Within r2SCAN+SOC, Zn substituting for In in Ba5Pt2In (space group Fmmm) (1 in 4) (remark: doubtful: it includes the strain energy of another functional's geometry) is found to have a ΔE_sub of 1.09 eV. Within DFT (r2SCAN), Pb_{In} (6-fold site) in Ag2 Bi1 In5 Ni2 (space group P3m1) (substitution level 1/15) is found to have a ΔE_sub of 0.56 eV. Within DFT (r2SCAN), Mg_{Li} (site 1 of 3) in Li2 O3 Pt1 (space group C2/m) (substitution level 1/12) is found to have a ΔE_sub of -0.03 eV. Within r2SCAN-L, P_{C} in C1 Mg2 Rh6 (space group Fm-3m) (substitution level 1/4) (remark: doubtful: it includes the strain energy of another functional's geometry) is found to have a ΔE_sub of -0.97 eV. Within DFT (PBEsol), As_{S} in Pd1 S1 (space group P-3m1) (biaxial ε_∥ = +2% on (0001), doping level 1/18) is found to have a ΔE_sub of -0.17 eV. Se_{I} in Cl2 I1 Na1 (space group P63/mmc) (substitution level 1/8) was studied in vdW-DF2, where its ΔE_sub equals 1.22 eV. Ti_{Zr} in Nb1 V4 Zr1 (space group F-43m) (substitution level 1/4) was studied in hybrid DFT (HSE06) (remark: doubtful: it includes the strain energy of another functional's geometry), where its ΔE_sub equals -0.16 eV. Within optB88-vdW, Cd substituting for Hg in montroydite (HgO) (space group Pnma) (1 in 16) (remark: doubtful: it includes the strain energy of another functional's geometry) is found to have a ΔE_sub of -1.16 eV. Sb substituting for V in CV2 (space group P-3m1) (1 in 18) was studied in DFT (LDA) (remark: doubtful: it includes the strain energy of another functional's geometry), where its ΔE_sub equals 3.44 eV. Co_{Al} (site 3 of 3) in Al2 Ti1 (space group Cmmm) (substitution level 1/24) was studied in MS-PBEl (remark: doubtful: it includes the strain energy of another functional's geometry), where its ΔE_sub equals 0.53 eV. Mn substituting for Nb in NbAs2 (space group C2/m) (1 in 16) was studied in DFT (PBEsol), where its ΔE_sub equals 1.94 eV. Pt_{Cu} in Cu1 Rh2 Zr1 (space group P4/mmm) (substitution level 1/8) was studied in r2SCAN+D3(BJ), where its ΔE_sub equals -0.79 eV. Sb_{Te} (site 2 of 2) in Pt2 S2 Se1 Te1 (space group P3m1) (substitution level 1/6) was studied in PET-OMat-S (machine-learned potential) (remark: doubtful: it includes the strain energy of another functional's geometry), where its ΔE_sub equals 0.10 eV. Si_{As} (site 3 of 4) in Al4 As3 Sb1 (space group Cm) (substitution level 1/12) was studied in DFT (PBEsol), where its ΔE_sub equals 1.73 eV. F substituting for N (site 2 of 3) in Nb3CN2 (space group P-6m2) (1 in 16) was studied in SevenNet-l3i5 (machine-learned potential), where its ΔE_sub equals -0.26 eV. Sn_{Zr} in S1 Zr2 (space group P63/mmc) (substitution level 1/16) was studied in DFT (PBEsol), where its ΔE_sub equals 0.75 eV. Y_{Sc} in Cu1 In1 Sc1 (space group P63/mmc) (substitution level 1/12) was studied in DFT (r2SCAN), where its ΔE_sub equals -0.04 eV. As_{S} (site 4 of 4) in Ag1 S2 (space group Cc) (substitution level 1/24) was studied in r2SCAN+rVV10+SOC (remark: doubtful: it includes the strain energy of another functional's geometry), where its ΔE_sub equals 1.29 eV. Fe_{Zn} (next to 1 Se and 3 Te) in Mg1 Se2 Te2 Zn3 (space group P3m1) (substitution level 1/12) was studied in DFT (PBEsol), where its ΔE_sub equals 1.73 eV. Within DFT (PBEsol), Y_{Sc} in Hf1 N2 Sc2 (space group R-3m) (substitution level 1/14) is found to have a ΔE_sub of 0.56 eV. Ag_{Pt} in Al2 Cu1 Pt1 Ru2 (space group P4/mmm) (substitution level 1/4) was studied in MACE-MPA-0 (machine-learned potential), where its ΔE_sub equals 1.42 eV. As_{S} (site 3 of 4) in Ca2 Ge1 S4 (space group P21) (substitution level 1/16) was studied in hybrid DFT (HSE06), where its ΔE_sub equals 2.33 eV. Bi substituting for Sb (site 2 of 3) in In2Al2PSb3 (space group P1) (1 in 12) was studied in DFT (PBEsol), where its ΔE_sub equals 0.46 eV. Pb substituting for As in TaAs (space group I41md) (1 in 18) was studied in hybrid DFT (HSE06), where its ΔE_sub equals 3.60 eV. Pd_{Cu} (site 1 of 2) in enargite-type Cu3PSe4 (substitution level 1/12) was studied in r2SCAN+D3(BJ) (remark: doubtful: it includes the strain energy of another functional's geometry), where its ΔE_sub equals 0.62 eV. Mn substituting for Ni in Mg2Sc3Ni3 (space group P63/mcm) (1 in 12) was studied in DFT (r2SCAN), where its ΔE_sub equals 1.18 eV. Si_{Ga} (site 3 of 4) in Ga2 In1 P3 (space group P3m1) (substitution level 1/12) was studied in PET-MAD-S 1.6 (machine-learned potential), where its ΔE_sub equals 0.92 eV. Te substituting for P (site 3 of 10) in BaSi7P10 (space group P1) (1 in 20) was studied in DFT (PBEsol) (remark: doubtful), where its ΔE_sub equals 1.12 eV. Si_{Al} in Al1 Pt1 Zn2 (space group P63/mmc) (substitution level 1/8) was studied in DFT (PBEsol), where its ΔE_sub equals 0.36 eV. Ge_{Al} (next to 2 Al) in Al3 Cu1 Y3 (space group P-1) (substitution level 1/12) was studied in N12, where its ΔE_sub equals -1.22 eV. Pd_{Hf} in Hf1 O4 Si1 (space group I41/amd) (substitution level 1/8) was studied in DFT (r2SCAN), where its ΔE_sub equals 13.24 eV. Pb_{Fe} in Fe1 O4 V1 (space group Pnc2) (substitution level 1/4) was studied in N12 (remark: not the ground state; doubtful: it includes the strain energy of another functional's geometry), where its ΔE_sub equals 0.34 eV.